Relaxed structures from a DFT study of a neutral C atom on As's site in clean InAs(001)-β2(2×4)

They can include metastable forms and reference structures, such as a clean host or a free molecule. Learned potentials proposed many of the starting structures, and made any amorphous part.

A slab (As87CH24In76, net moment 1 μB), relaxed in r2SCAN+rVV10 with the first 56 atoms held:
188
Lattice="17.2042 0 0 0 17.2042 0 0 0 30" pbc="T T F"
H 0.987 0 6
H 3.314 0 6
H 7.615 0 6
H 9.589 0 6
H 11.916 0 6
H 16.217 0 6
H 3.314 4.301 6
H 5.288 4.301 6
H 7.615 4.301 6
H 11.916 4.301 6
H 13.89 4.301 6
H 16.217 4.301 6
H 0.987 8.602 6
H 3.314 8.602 6
H 7.615 8.602 6
H 9.589 8.602 6
H 11.916 8.602 6
H 16.217 8.602 6
H 3.314 12.903 6
H 5.288 12.903 6
H 7.615 12.903 6
H 11.916 12.903 6
H 13.89 12.903 6
H 16.217 12.903 6
As 2.15 0 6.994
As 6.452 0 6.994
As 10.753 0 6.994
As 15.054 0 6.994
As 2.15 4.301 6.994
As 6.452 4.301 6.994
As 10.753 4.301 6.994
As 15.054 4.301 6.994
As 2.15 8.602 6.994
As 6.452 8.602 6.994
As 10.753 8.602 6.994
As 15.054 8.602 6.994
As 2.15 12.903 6.994
As 6.452 12.903 6.994
As 10.753 12.903 6.994
As 15.054 12.903 6.994
In 2.15 2.15 8.514
In 6.452 2.15 8.514
In 10.753 2.15 8.514
In 15.054 2.15 8.514
In 2.15 6.452 8.514
In 6.452 6.452 8.514
In 10.753 6.452 8.514
In 15.054 6.452 8.514
In 2.15 10.753 8.514
In 6.452 10.753 8.514
In 10.753 10.753 8.514
In 15.054 10.753 8.514
In 2.15 15.054 8.514
In 6.452 15.054 8.514
In 10.753 15.054 8.514
In 15.054 15.054 8.514
As 12.921 2.122 10.046
As 0.02 2.172 10.034
As 8.629 2.176 10.037
As 0.021 6.44 10.019
As 8.62 6.429 10.018
As 4.325 6.502 10.018
As 12.922 6.508 10.022
As 12.92 10.679 10.045
As 0.019 10.767 10.033
As 8.629 10.77 10.038
As 0.02 15.038 10.02
As 8.62 15.026 10.014
As 4.323 15.102 10.016
As 12.924 15.105 10.021
As 4.322 2.133 10.055
As 4.321 10.683 10.053
In 4.381 4.347 11.535
In 12.926 4.334 11.515
In 4.343 12.909 11.484
In 12.953 12.899 11.473
In 8.668 17.188 11.53
In 13.021 0.001 11.615
In 0.1 4.314 11.558
In 8.717 4.312 11.58
In 0.047 8.595 11.559
In 8.665 8.59 11.555
In 0.099 12.907 11.555
In 8.721 12.912 11.567
In 0.048 17.2 11.551
In 4.405 17.198 11.603
In 4.439 8.563 11.652
In 12.979 8.574 11.664
As 15.108 4.338 12.991
As 6.546 4.372 13.048
As 6.51 12.892 12.983
As 15.109 12.93 12.989
As 6.553 0.001 13.098
As 2.235 4.357 13.055
As 10.836 4.407 13.104
As 10.783 8.493 13.136
As 2.216 8.558 13.082
As 15.146 8.576 13.141
As 2.231 12.95 13.052
As 10.868 12.935 13.058
As 2.212 17.163 13.076
As 10.82 17.155 13.07
As 15.154 17.182 13.137
As 6.584 8.538 13.163
In 2.273 2.176 14.5
In 6.546 2.211 14.537
In 10.761 2.18 14.472
In 15.117 2.22 14.54
In 10.751 10.744 14.496
In 2.272 10.772 14.509
In 15.113 10.814 14.547
In 6.528 15.003 14.543
In 15.073 6.39 14.648
In 6.548 10.777 14.551
In 15.127 14.988 14.634
In 2.179 6.435 14.691
In 2.133 15.034 14.676
In 10.917 15.027 14.672
In 6.871 6.402 14.763
In 10.572 6.411 14.875
As 0.125 2.231 15.961
As 4.389 2.241 16.043
As 12.909 2.224 15.952
As 4.472 6.383 16.011
C 8.683 6.397 16.047
As 0.122 10.826 15.967
As 12.907 10.795 15.963
As 8.676 2.314 16.05
As 8.667 10.724 16.085
As 4.389 10.814 16.055
As 4.372 14.979 16.059
As 8.681 14.968 16.059
As 12.956 6.42 16.229
As 17.193 6.418 16.251
As 13.056 15.02 16.264
As 17.2 15.019 16.271
In 8.679 8.287 17.207
In 4.341 0.016 17.41
In 8.713 0.045 17.378
In 8.627 4.639 17.423
In 4.356 8.575 17.43
In 13.264 0.165 17.525
In 16.993 0.165 17.538
In 13.244 8.724 17.548
In 16.982 8.753 17.54
In 13.14 4.19 17.712
In 17.101 4.175 17.731
In 4.457 4.341 17.683
In 13.156 12.748 17.716
In 17.094 12.763 17.743
In 4.445 12.896 17.696
In 8.621 12.856 17.681
As 6.537 0.008 18.802
As 10.943 0.026 18.83
As 6.581 8.587 18.772
As 10.873 8.577 18.753
As 2.107 0.022 18.865
As 2.103 8.613 18.86
As 10.763 4.343 19.095
As 2.238 4.305 19.21
As 2.235 12.9 19.231
As 10.826 12.887 19.214
As 15.123 0.899 19.263
As 15.114 3.385 19.319
As 6.609 4.343 19.257
As 15.115 9.479 19.271
As 15.118 11.972 19.346
As 6.539 12.9 19.364
In 2.901 2.015 20.346
In 10.135 2.055 20.255
In 2.881 6.611 20.339
In 10.202 6.61 20.318
In 2.908 10.594 20.349
In 10.141 10.553 20.277
In 2.894 15.222 20.337
In 10.19 15.22 20.312
In 6.561 1.945 20.58
In 6.538 6.701 20.606
In 6.576 10.47 20.618
In 6.557 15.326 20.634
As 4.498 1.273 22.228
As 8.628 1.282 22.207
As 4.471 7.349 22.237
As 8.622 7.341 22.231
As 4.497 9.827 22.232
As 8.641 9.818 22.248
As 4.476 15.995 22.234
As 8.639 16.005 22.229

A slab (As87CH24In76, net moment 1 μB), relaxed in r2SCAN+rVV10 with the first 56 atoms held:
188
Lattice="17.2042 0 0 0 17.2042 0 0 0 30" pbc="T T F"
H 0.987 0 6
H 3.314 0 6
H 7.615 0 6
H 9.589 0 6
H 11.916 0 6
H 16.217 0 6
H 3.314 4.301 6
H 5.288 4.301 6
H 7.615 4.301 6
H 11.916 4.301 6
H 13.89 4.301 6
H 16.217 4.301 6
H 0.987 8.602 6
H 3.314 8.602 6
H 7.615 8.602 6
H 9.589 8.602 6
H 11.916 8.602 6
H 16.217 8.602 6
H 3.314 12.903 6
H 5.288 12.903 6
H 7.615 12.903 6
H 11.916 12.903 6
H 13.89 12.903 6
H 16.217 12.903 6
As 2.15 0 6.994
As 6.452 0 6.994
As 10.753 0 6.994
As 15.054 0 6.994
As 2.15 4.301 6.994
As 6.452 4.301 6.994
As 10.753 4.301 6.994
As 15.054 4.301 6.994
As 2.15 8.602 6.994
As 6.452 8.602 6.994
As 10.753 8.602 6.994
As 15.054 8.602 6.994
As 2.15 12.903 6.994
As 6.452 12.903 6.994
As 10.753 12.903 6.994
As 15.054 12.903 6.994
In 2.15 2.15 8.514
In 6.452 2.15 8.514
In 10.753 2.15 8.514
In 15.054 2.15 8.514
In 2.15 6.452 8.514
In 6.452 6.452 8.514
In 10.753 6.452 8.514
In 15.054 6.452 8.514
In 2.15 10.753 8.514
In 6.452 10.753 8.514
In 10.753 10.753 8.514
In 15.054 10.753 8.514
In 2.15 15.054 8.514
In 6.452 15.054 8.514
In 10.753 15.054 8.514
In 15.054 15.054 8.514
As 4.317 2.104 10.043
As 12.928 2.099 10.041
As 0.021 2.171 10.041
As 8.631 2.183 10.043
As 0.022 6.427 10.027
As 8.623 6.427 10.021
As 4.329 6.521 10.031
As 12.919 6.531 10.039
As 4.318 10.702 10.047
As 12.925 10.695 10.042
As 0.022 10.769 10.039
As 8.632 10.778 10.049
As 0.022 15.026 10.027
As 8.622 15.017 10.02
As 4.33 15.081 10.032
As 12.92 15.087 10.039
In 4.355 4.325 11.482
In 12.966 4.32 11.471
In 0.06 8.593 11.548
In 8.676 8.582 11.549
In 4.395 12.895 11.52
In 12.925 12.884 11.509
In 0.057 17.192 11.543
In 8.674 17.187 11.518
In 0.121 4.307 11.565
In 8.742 4.321 11.573
In 4.457 8.605 11.643
In 0.13 12.902 11.561
In 8.738 12.92 11.587
In 4.423 17.182 11.603
In 13.039 17.19 11.62
In 12.988 8.619 11.668
As 6.523 4.302 12.985
As 15.123 4.332 12.996
As 6.554 12.829 13.047
As 15.12 12.928 12.986
As 2.251 4.348 13.066
As 10.887 4.357 13.07
As 2.231 8.544 13.079
As 10.791 8.627 13.15
As 10.852 12.877 13.126
As 2.26 12.951 13.064
As 2.225 17.162 13.074
As 6.568 17.199 13.105
As 10.827 17.167 13.067
As 15.162 8.57 13.15
As 6.595 8.652 13.166
As 15.171 17.17 13.153
In 2.285 2.166 14.501
In 10.796 2.17 14.495
In 15.141 2.213 14.54
In 6.565 6.413 14.542
In 2.348 10.762 14.485
In 15.093 10.816 14.53
In 6.562 14.987 14.529
In 6.542 2.195 14.551
In 15.13 6.383 14.648
In 10.884 15.03 14.637
In 15.133 14.969 14.637
In 2.17 6.426 14.691
In 10.887 6.453 14.676
In 10.446 10.781 14.717
In 2.177 15.042 14.672
In 6.84 10.794 14.757
As 0.155 10.799 15.927
As 12.831 10.777 15.908
As 0.143 2.219 15.979
As 12.94 2.203 15.973
As 4.484 10.808 16.027
C 8.658 10.798 16.027
As 4.395 2.217 16.061
As 8.687 2.23 16.058
As 4.405 6.377 16.079
As 8.681 6.467 16.108
As 8.688 14.888 16.075
As 4.404 14.961 16.068
As 13.043 15.036 16.248
As 0.014 6.384 16.277
As 13.051 6.405 16.272
As 0.021 15.036 16.263
In 8.67 8.914 17.188
In 4.387 8.614 17.443
In 8.607 12.549 17.404
In 4.367 17.192 17.422
In 8.72 17.163 17.388
In 17.091 8.732 17.516
In 13.178 8.75 17.529
In 13.289 0.151 17.554
In 17.003 0.164 17.563
In 12.922 12.756 17.632
In 13.171 4.15 17.735
In 4.467 4.294 17.708
In 8.634 4.333 17.692
In 0.157 12.775 17.665
In 4.5 12.86 17.688
In 17.116 4.143 17.764
As 6.554 -0.001 18.83
As 10.955 0.009 18.841
As 6.602 8.616 18.798
As 10.85 8.638 18.771
As 2.127 0.012 18.878
As 2.146 8.592 18.902
As 15.139 11.868 18.907
As 10.705 12.832 19.144
As 10.839 4.281 19.231
As 15.145 9.483 19.176
As 15.141 0.876 19.304
As 2.261 4.265 19.254
As 6.63 12.836 19.284
As 2.317 12.869 19.278
As 15.134 3.369 19.365
As 6.557 4.276 19.384
In 10.166 6.622 20.273
In 2.913 15.221 20.346
In 10.159 15.178 20.25
In 2.936 1.972 20.395
In 10.186 1.977 20.368
In 2.925 6.572 20.361
In 2.936 10.556 20.407
In 10.176 10.561 20.374
In 6.598 6.708 20.618
In 6.556 10.482 20.646
In 6.581 15.247 20.583
In 6.576 1.864 20.68
As 4.522 7.333 22.245
As 4.518 15.9 22.243
As 8.648 15.895 22.219
As 4.505 1.178 22.29
As 8.649 1.171 22.283
As 8.666 7.34 22.254
As 4.51 9.814 22.302
As 8.623 9.819 22.292

A slab (As87CH24In76, net moment 1 μB), relaxed in r2SCAN+rVV10 with the first 56 atoms held:
188
Lattice="17.2042 0 0 0 17.2042 0 0 0 30" pbc="T T F"
H 0.987 0 6
H 3.314 0 6
H 7.615 0 6
H 9.589 0 6
H 11.916 0 6
H 16.217 0 6
H 3.314 4.301 6
H 5.288 4.301 6
H 7.615 4.301 6
H 11.916 4.301 6
H 13.89 4.301 6
H 16.217 4.301 6
H 0.987 8.602 6
H 3.314 8.602 6
H 7.615 8.602 6
H 9.589 8.602 6
H 11.916 8.602 6
H 16.217 8.602 6
H 3.314 12.903 6
H 5.288 12.903 6
H 7.615 12.903 6
H 11.916 12.903 6
H 13.89 12.903 6
H 16.217 12.903 6
As 2.15 0 6.994
As 6.452 0 6.994
As 10.753 0 6.994
As 15.054 0 6.994
As 2.15 4.301 6.994
As 6.452 4.301 6.994
As 10.753 4.301 6.994
As 15.054 4.301 6.994
As 2.15 8.602 6.994
As 6.452 8.602 6.994
As 10.753 8.602 6.994
As 15.054 8.602 6.994
As 2.15 12.903 6.994
As 6.452 12.903 6.994
As 10.753 12.903 6.994
As 15.054 12.903 6.994
In 2.15 2.15 8.514
In 6.452 2.15 8.514
In 10.753 2.15 8.514
In 15.054 2.15 8.514
In 2.15 6.452 8.514
In 6.452 6.452 8.514
In 10.753 6.452 8.514
In 15.054 6.452 8.514
In 2.15 10.753 8.514
In 6.452 10.753 8.514
In 10.753 10.753 8.514
In 15.054 10.753 8.514
In 2.15 15.054 8.514
In 6.452 15.054 8.514
In 10.753 15.054 8.514
In 15.054 15.054 8.514
As 4.317 2.101 10.046
As 12.927 2.096 10.04
As 0.022 6.427 10.027
As 8.622 6.419 10.021
As 4.325 6.503 10.018
As 12.925 6.506 10.026
As 4.318 10.707 10.047
As 12.927 10.696 10.041
As 0.022 15.029 10.028
As 8.621 15.016 10.021
As 4.325 15.11 10.019
As 12.925 15.11 10.025
As 0.017 2.189 10.052
As 8.636 2.191 10.058
As 0.018 10.761 10.051
As 8.637 10.758 10.06
In 4.355 4.32 11.486
In 12.967 4.304 11.486
In 4.356 12.926 11.487
In 12.97 12.91 11.472
In 0.052 17.201 11.542
In 8.673 17.186 11.525
In 0.085 4.327 11.594
In 8.761 4.335 11.602
In 0.036 8.577 11.568
In 4.43 8.586 11.613
In 8.711 8.56 11.563
In 13.021 8.596 11.636
In 0.117 12.904 11.565
In 8.743 12.907 11.576
In 4.413 17.19 11.622
In 13.036 17.197 11.627
As 6.525 4.298 12.993
As 15.093 4.391 13.043
As 6.524 12.894 12.994
As 15.121 12.934 13.009
As 2.246 4.343 13.057
As 10.906 4.391 13.102
As 10.851 8.466 13.139
As 2.227 8.56 13.072
As 6.577 8.596 13.119
As 10.891 12.947 13.074
As 2.25 12.975 13.067
As 10.824 17.141 13.077
As 2.213 17.159 13.089
As 6.566 17.202 13.115
As 15.142 8.521 13.18
As 15.169 17.174 13.155
In 2.271 2.169 14.508
In 10.801 2.167 14.465
In 15.115 2.23 14.522
In 10.805 10.732 14.459
In 2.307 10.781 14.477
In 15.123 10.787 14.514
In 6.54 2.196 14.571
In 6.589 6.398 14.567
In 6.553 10.791 14.574
In 6.532 15.001 14.555
In 2.138 6.43 14.66
In 2.134 15.047 14.706
In 10.934 15.032 14.697
In 15.135 14.986 14.66
In 14.861 6.392 14.802
In 11.22 6.383 14.865
As 0.154 10.839 15.931
As 0.125 2.249 15.966
As 12.917 2.289 15.957
As 8.794 6.351 16.037
As 12.929 10.705 15.973
As 4.384 2.224 16.07
As 8.696 2.242 16.055
As 4.391 6.376 16.062
As 4.397 10.825 16.075
As 8.711 10.815 16.066
As 4.381 14.983 16.089
As 8.687 14.963 16.077
C 13.072 6.393 16.152
As 17.157 6.402 16.205
As 13.071 15.039 16.309
As 17.198 15.049 16.32
In 13.05 8.344 17.208
In 8.706 0.01 17.413
In 13.202 4.514 17.411
In 4.374 8.594 17.44
In 8.725 8.565 17.419
In 4.343 0.008 17.456
In 17.178 8.721 17.458
In 13.269 0.241 17.552
In 16.957 0.221 17.575
In 17.119 4.206 17.725
In 4.455 4.305 17.711
In 8.644 4.317 17.715
In 13.065 12.713 17.702
In 17.177 12.755 17.725
In 4.464 12.902 17.722
In 8.615 12.887 17.712
As 15.027 9.477 18.802
As 2.091 0.027 18.896
As 6.538 0.013 18.857
As 10.951 0.015 18.851
As 2.157 8.615 18.932
As 6.553 8.597 18.856
As 10.972 8.552 18.866
As 15.027 3.578 19.2
As 2.244 4.287 19.247
As 10.911 4.317 19.156
As 15.114 11.851 19.211
As 15.096 1.077 19.275
As 2.255 12.899 19.272
As 10.821 12.891 19.259
As 6.544 4.296 19.384
As 6.547 12.898 19.412
In 10.22 2.04 20.318
In 10.172 6.547 20.334
In 10.218 10.56 20.346
In 2.912 1.995 20.395
In 2.907 6.576 20.384
In 2.934 10.613 20.414
In 2.89 15.235 20.368
In 10.202 15.235 20.357
In 6.557 1.902 20.686
In 6.551 6.695 20.674
In 6.569 10.481 20.688
In 6.558 15.324 20.68
As 4.48 1.237 22.303
As 8.668 1.279 22.256
As 4.472 7.343 22.291
As 8.647 7.326 22.27
As 4.494 9.826 22.312
As 8.668 9.808 22.269
As 4.467 15.96 22.284
As 8.649 16 22.277

A slab (As87CH24In76, net moment 1 μB), relaxed in r2SCAN+rVV10 with the first 56 atoms held:
188
Lattice="17.2042 0 0 0 17.2042 0 0 0 30" pbc="T T F"
H 0.987 0 6
H 3.314 0 6
H 7.615 0 6
H 9.589 0 6
H 11.916 0 6
H 16.217 0 6
H 3.314 4.301 6
H 5.288 4.301 6
H 7.615 4.301 6
H 11.916 4.301 6
H 13.89 4.301 6
H 16.217 4.301 6
H 0.987 8.602 6
H 3.314 8.602 6
H 7.615 8.602 6
H 9.589 8.602 6
H 11.916 8.602 6
H 16.217 8.602 6
H 3.314 12.903 6
H 5.288 12.903 6
H 7.615 12.903 6
H 11.916 12.903 6
H 13.89 12.903 6
H 16.217 12.903 6
As 2.15 0 6.994
As 6.452 0 6.994
As 10.753 0 6.994
As 15.054 0 6.994
As 2.15 4.301 6.994
As 6.452 4.301 6.994
As 10.753 4.301 6.994
As 15.054 4.301 6.994
As 2.15 8.602 6.994
As 6.452 8.602 6.994
As 10.753 8.602 6.994
As 15.054 8.602 6.994
As 2.15 12.903 6.994
As 6.452 12.903 6.994
As 10.753 12.903 6.994
As 15.054 12.903 6.994
In 2.15 2.15 8.514
In 6.452 2.15 8.514
In 10.753 2.15 8.514
In 15.054 2.15 8.514
In 2.15 6.452 8.514
In 6.452 6.452 8.514
In 10.753 6.452 8.514
In 15.054 6.452 8.514
In 2.15 10.753 8.514
In 6.452 10.753 8.514
In 10.753 10.753 8.514
In 15.054 10.753 8.514
In 2.15 15.054 8.514
In 6.452 15.054 8.514
In 10.753 15.054 8.514
In 15.054 15.054 8.514
As 4.317 2.103 10.044
As 12.928 2.097 10.039
As 0.022 2.173 10.04
As 8.629 2.181 10.043
As 0.019 6.449 10.04
As 8.628 6.445 10.035
As 4.324 6.505 10.021
As 12.925 6.511 10.025
As 4.317 10.703 10.045
As 12.927 10.699 10.043
As 0.021 10.771 10.042
As 8.633 10.778 10.049
As 0.017 15.005 10.04
As 8.627 14.996 10.034
As 4.324 15.104 10.021
As 12.925 15.111 10.024
In 4.352 4.319 11.487
In 12.972 4.311 11.471
In 4.354 12.917 11.487
In 12.963 12.919 11.483
In 0.056 17.188 11.534
In 8.672 17.181 11.514
In 0.119 4.315 11.558
In 8.741 4.324 11.568
In 0.028 8.616 11.582
In 4.422 8.589 11.619
In 8.714 8.609 11.569
In 13.033 8.59 11.639
In 0.089 12.882 11.599
In 8.772 12.891 11.611
In 4.421 17.189 11.613
In 13.039 17.197 11.623
As 6.523 4.3 12.987
As 15.125 4.336 12.996
As 6.527 12.896 12.99
As 15.089 12.866 13.046
As 2.249 4.347 13.066
As 10.886 4.343 13.061
As 2.22 8.55 13.086
As 6.573 8.598 13.117
As 10.86 8.611 13.14
As 10.915 12.884 13.118
As 2.247 12.955 13.066
As 2.221 17.163 13.076
As 6.57 17.198 13.111
As 10.822 17.166 13.065
As 15.174 17.176 13.148
As 15.139 8.639 13.205
In 2.283 2.167 14.504
In 10.802 2.165 14.499
In 15.143 2.217 14.538
In 2.245 10.77 14.497
In 6.54 2.195 14.556
In 6.545 6.399 14.563
In 15.114 6.406 14.624
In 6.584 10.795 14.569
In 6.543 14.999 14.557
In 10.926 15.033 14.636
In 15.122 14.967 14.614
In 2.149 6.426 14.688
In 10.939 6.437 14.66
In 11.126 10.764 14.699
In 14.791 10.826 14.724
In 2.153 15.044 14.676
As 0.039 10.816 15.9
C 12.93 10.782 15.946
As 0.144 2.22 15.98
As 12.944 2.204 15.978
As 4.39 10.818 16.049
As 8.783 10.833 16.019
As 4.395 2.219 16.07
As 8.689 2.232 16.06
As 4.387 6.369 16.084
As 8.703 6.37 16.073
As 4.386 14.974 16.08
As 8.701 14.952 16.067
As 13.05 14.984 16.247
As -0.001 6.398 16.267
As 13.057 6.481 16.274
As 0.005 15.028 16.263
In 13.129 9.006 17.25
In 12.939 12.515 17.335
In 4.362 8.604 17.439
In 8.716 8.624 17.414
In 4.367 17.201 17.447
In 8.719 17.194 17.407
In 13.293 0.127 17.549
In 17.074 8.751 17.507
In 17.001 0.157 17.555
In 13.18 4.187 17.716
In 17.112 4.157 17.749
In 4.465 4.29 17.723
In 8.637 4.299 17.714
In 0.119 12.76 17.675
In 4.479 12.885 17.703
In 8.62 12.862 17.701
As 10.965 0.016 18.846
As 10.981 8.627 18.825
As 2.121 0.018 18.891
As 2.128 8.601 18.907
As 6.545 8.601 18.852
As 15.082 11.877 18.881
As 6.554 17.201 18.856
As 15.053 9.497 19.061
As 10.857 4.278 19.233
As 10.869 12.848 19.174
As 15.142 0.883 19.294
As 2.25 4.277 19.254
As 2.297 12.882 19.29
As 15.134 3.377 19.351
As 6.556 4.279 19.402
As 6.547 12.879 19.395
In 10.232 6.613 20.306
In 10.177 10.58 20.335
In 10.234 15.179 20.283
In 2.922 1.987 20.4
In 10.202 1.98 20.377
In 2.908 6.582 20.371
In 2.929 10.566 20.41
In 2.911 15.233 20.368
In 6.571 1.871 20.698
In 6.568 6.696 20.666
In 6.558 10.477 20.693
In 6.565 15.292 20.664
As 8.676 7.348 22.24
As 8.681 15.9 22.234
As 4.489 1.222 22.308
As 8.66 1.178 22.29
As 4.482 7.33 22.282
As 4.488 9.811 22.319
As 8.655 9.829 22.28
As 4.488 15.945 22.287

A slab (As87CH24In76, net moment 1 μB), relaxed in r2SCAN+rVV10 with the first 56 atoms held:
188
Lattice="17.2042 0 0 0 17.2042 0 0 0 30" pbc="T T F"
H 0.987 0 6
H 3.314 0 6
H 7.615 0 6
H 9.589 0 6
H 11.916 0 6
H 16.217 0 6
H 3.314 4.301 6
H 5.288 4.301 6
H 7.615 4.301 6
H 11.916 4.301 6
H 13.89 4.301 6
H 16.217 4.301 6
H 0.987 8.602 6
H 3.314 8.602 6
H 7.615 8.602 6
H 9.589 8.602 6
H 11.916 8.602 6
H 16.217 8.602 6
H 3.314 12.903 6
H 5.288 12.903 6
H 7.615 12.903 6
H 11.916 12.903 6
H 13.89 12.903 6
H 16.217 12.903 6
As 2.15 0 6.994
As 6.452 0 6.994
As 10.753 0 6.994
As 15.054 0 6.994
As 2.15 4.301 6.994
As 6.452 4.301 6.994
As 10.753 4.301 6.994
As 15.054 4.301 6.994
As 2.15 8.602 6.994
As 6.452 8.602 6.994
As 10.753 8.602 6.994
As 15.054 8.602 6.994
As 2.15 12.903 6.994
As 6.452 12.903 6.994
As 10.753 12.903 6.994
As 15.054 12.903 6.994
In 2.15 2.15 8.514
In 6.452 2.15 8.514
In 10.753 2.15 8.514
In 15.054 2.15 8.514
In 2.15 6.452 8.514
In 6.452 6.452 8.514
In 10.753 6.452 8.514
In 15.054 6.452 8.514
In 2.15 10.753 8.514
In 6.452 10.753 8.514
In 10.753 10.753 8.514
In 15.054 10.753 8.514
In 2.15 15.054 8.514
In 6.452 15.054 8.514
In 10.753 15.054 8.514
In 15.054 15.054 8.514
As 4.315 2.114 10.038
As 12.925 2.101 10.031
As 0.019 2.169 10.03
As 8.629 2.181 10.037
As 0.02 6.439 10.014
As 8.609 6.506 10.031
As 12.923 6.506 10.014
As 4.338 6.572 10.035
As 12.924 10.702 10.029
As 0.02 10.765 10.029
As 0.019 15.035 10.016
As 8.619 15.023 10.012
As 4.323 15.096 10.013
As 12.924 15.108 10.017
As 4.331 10.642 10.06
As 8.618 10.703 10.056
In 12.948 4.312 11.474
In 4.364 4.356 11.453
In 8.687 4.353 11.531
In 4.365 12.886 11.455
In 8.685 12.883 11.533
In 12.947 12.91 11.473
In 0.048 17.197 11.542
In 8.66 17.188 11.524
In 0.106 4.313 11.552
In 0.098 8.594 11.553
In 12.969 8.596 11.621
In 0.106 12.906 11.552
In 4.407 17.19 11.598
In 13.02 17.198 11.617
In 8.349 8.587 11.727
In 4.71 8.589 11.764
As 15.109 4.339 12.978
As 2.247 4.374 13.031
As 6.505 4.41 12.982
As 10.846 4.373 13.029
As 2.313 8.553 13.021
C 6.539 8.595 13.027
As 10.725 8.552 13.029
As 6.505 12.788 12.984
As 2.246 12.933 13.032
As 10.846 12.928 13.029
As 15.109 12.931 12.977
As 15.152 8.577 13.103
As 2.211 17.159 13.065
As 6.552 17.201 13.098
As 10.815 17.158 13.064
As 15.154 17.179 13.132
In 6.528 6.757 14.282
In 6.526 10.432 14.284
In 2.263 2.188 14.461
In 10.776 2.186 14.461
In 15.123 2.222 14.524
In 6.521 2.253 14.502
In 2.282 10.741 14.478
In 10.764 10.741 14.483
In 15.124 10.807 14.519
In 6.522 14.944 14.497
In 15.126 6.4 14.62
In 2.131 15.018 14.648
In 10.91 15.014 14.646
In 15.125 14.983 14.625
In 2.153 6.469 14.66
In 10.895 6.464 14.664
As 0.128 2.231 15.944
As 12.914 2.215 15.943
As 0.131 10.82 15.94
As 4.456 10.777 15.943
As 8.591 10.788 15.945
As 12.917 10.804 15.943
As 4.38 2.232 16.013
As 8.663 2.243 16.014
As 4.445 6.419 15.953
As 8.604 6.41 15.954
As 4.376 14.965 16.024
As 8.668 14.956 16.025
As 0.003 6.425 16.246
As 13.047 6.427 16.246
As 13.045 15.015 16.248
As -0.001 15.012 16.251
In 4.347 0 17.378
In 8.698 0 17.365
In 4.332 8.601 17.385
In 8.714 8.601 17.375
In 13.264 0.153 17.519
In 16.986 0.159 17.51
In 13.272 8.755 17.537
In 16.981 8.763 17.524
In 4.471 4.348 17.613
In 8.577 4.348 17.624
In 4.472 12.846 17.613
In 8.576 12.847 17.624
In 13.153 4.166 17.702
In 17.098 4.173 17.712
In 13.156 12.751 17.705
In 17.097 12.754 17.714
As 2.108 0.011 18.823
As 6.526 0.003 18.797
As 10.932 0.012 18.82
As 2.102 8.612 18.844
As 6.526 8.604 18.804
As 10.94 8.614 18.841
As 2.258 4.304 19.159
As 10.793 4.305 19.162
As 2.26 12.868 19.158
As 10.792 12.87 19.162
As 15.127 0.888 19.252
As 15.122 3.381 19.319
As 6.521 4.304 19.338
As 15.13 9.488 19.274
As 15.123 11.984 19.332
As 6.521 12.877 19.339
In 2.902 2.002 20.307
In 10.145 2.002 20.307
In 2.878 6.606 20.313
In 10.169 6.607 20.314
In 2.895 10.588 20.342
In 10.151 10.589 20.342
In 2.886 15.193 20.276
In 10.161 15.194 20.277
In 6.524 1.891 20.627
In 6.525 6.712 20.628
In 6.523 10.476 20.648
In 6.524 15.298 20.607
As 4.442 1.225 22.231
As 8.605 1.222 22.231
As 4.438 7.343 22.239
As 8.611 7.346 22.241
As 4.435 15.948 22.207
As 8.612 15.945 22.209
As 4.444 9.825 22.262
As 8.603 9.827 22.263
